beta-Si3N4 (P63/m), P on N's site, on the 6h site with 3 Si neighbours at a mean 1.74 Å by HSE (remark: this charge state isn't settled) -> distance from the P atom to its nearest neighbour, Si (charge -4) 2.15 Å, displacement of the P atom from the lattice site (charge -4) 1.98 Å